{"compound": "NiRu2", "space_group": "C2/c", "method": "PBEsol", "compression modulus [GPa]": 311}
{"compound": "Ti", "space_group": "P6/mmm", "system": "-0.75% uniaxial strain along [0001]", "method": "PBEsol", "lowest optical phonon frequency at Γ (imaginary shown as negative) [cm^-1]": 143.4}
{"compound": "La2SeO5", "space_group": "Aem2", "method": "rVV10", "formation energy from the elements [eV/atom]": -2.70}
{"compound": "ordered In0.2Al0.8P0.6As0.4", "space_group": "I-4m2", "method": "LDA", "polycrystalline transverse sound velocity [km/s]": 3.451, "Debye temperature from elastic constants [K]": 409.4}
{"compound": "SnCl3", "space_group": "C2/m", "system": "at 8 GPa", "method": "r2SCAN+D3(BJ)", "remark": "doubtful: the cells may differ in a second way, such as a distortion that only some of them made, so their differences needn't come from the stated change", "volumetric mass density [g cm⁻³]": 4.180, "mean distance to the closest neighbouring atom [Å]": 2.348, "shortest Cl–neighbor distance in the first coordination shell [Å]": 2.310, "distance from chlorine to the furthest atom in its first coordination sphere [Å]": 2.462, "relative volume variation [%]": -34.85}
{"compound": "GaAsSiSe", "space_group": "P3m1", "method": "rev-vdW-DF2", "formation energy from the elements [eV/atom]": -0.28}
{"compound": "MgLaNS", "space_group": "P4/mmm", "method": "PET-OMat-S+D3(BJ) (machine-learned potential)", "Voigt–Reuss–Hill shear modulus [GPa]": 54.45, "Young's modulus E in the Hill approximation [GPa]": 137.7, "elastic stiffness c11 [GPa]": 215.2, "elastic stiffness c12 [GPa]": 77.55, "elastic stiffness c13 [GPa]": 37.93, "elastic stiffness c33 [GPa]": 159.8}
{"compound": "Bi3Sc6TeSe2", "space_group": "C2/m", "method": "PBEsol", "calculated band gap [eV]": 0.00}
{"compound": "Pd3Hf5", "space_group": "P4/mmm", "method": "PBEsol", "compression modulus [GPa]": 147}
{"compound": "GaLi2BS4", "space_group": "I-4", "method": "HSE06", "formation energy from the elements [eV/atom]": -1.01}
{"compound": "PbSnPt2Mg4Sr2", "space_group": "Amm2", "method": "HSE03", "mean atomic volume [A^3/atom]": 25.3}
{"compound": "ZnCaSrTe3", "space_group": "Cmcm", "method": "PBEsol", "conduction-band effective mass [mₑ]": 0.35}
{"compound": "ordered In0.5Ga0.5P0.75As0.25", "space_group": "Cmm2", "method": "PET-OMAD-S (machine-learned potential)", "Voigt–Reuss–Hill shear modulus [GPa]": 33.14, "Young's modulus E in the Hill approximation [GPa]": 85.41, "VRH Poisson's ratio": 0.289, "Vickers hardness (empirical model) [GPa]": 5.004, "longitudinal sound velocity vl (polycrystalline) [km/s]": 4.831, "polycrystalline transverse sound velocity [km/s]": 2.633}
{"compound": "Be2BaP2", "space_group": "P-3m1", "method": "r²SCAN", "volumetric mass density [g cm⁻³]": 3.825, "mean distance to the closest neighbouring atom [Å]": 2.414, "unit-cell parameter a [Å]": 3.866, "lattice parameter c [Å]": 7.287, "mean Ba-site bond distance (CN = 6) [Å]": 3.157}
{"compound": "Ti2NbHfC4", "space_group": "P2/m", "method": "rSCAN", "remark": "doubtful: it includes the strain energy of another functional's geometry", "formation energy from the elements [eV/atom]": -0.97}
{"compound": "ordered PbSi1.5Ge2.5", "space_group": "R3m", "method": "PET-OMat-S (machine-learned potential)", "Voigt–Reuss–Hill shear modulus [GPa]": 21.35, "Young's modulus E in the Hill approximation [GPa]": 55.94, "elastic stiffness c11 [GPa]": 81.62, "elastic stiffness c12 [GPa]": 27.48, "elastic stiffness c13 [GPa]": 34.27, "elastic stiffness c33 [GPa]": 87.27}